Formula & Symmetry & Case & Functional & Remark & Result \\
\hline
orthorhombic KBePO4 & Pna21 & K_i defect & r2SCAN with HSE06 band edges & further charges may be stable & unpaired electrons (charge +1) 0.00; unpaired electrons (charge 0) 1 \\
orthorhombic Sr2MgBiSb & Cmc21 & V_Sb defect, in the growth that favours it most & r2SCAN+rVV10 with HSE06 band edges & - & formation energy with Fermi level in mid gap 1.45 eV \\